Simulation summary

r²SCAN predicts that a complex of Li on the Al site and a vacant N site (LiAl–VN) in aluminum nitride (in its lowest form at each charge) (remark: not checked against measurements) has a lowest diagonal component of the elastic dipole tensor in its principal axes, for charge state -1 and a Fermi level at the valence band edge (positive if it swells the crystal) of -6.8 eV, a P2 (principal elastic dipole components ordered P1 ≤ P2 ≤ P3, positive = expansive), q = -1, EF = E_VBM of 4.0 eV and a P1 in the -1 charge state for EF = Ev (elastic dipole principal values ordered P1 ≥ P2 ≥ P3, positive for dilatation of the crystal) of 6.6 eV.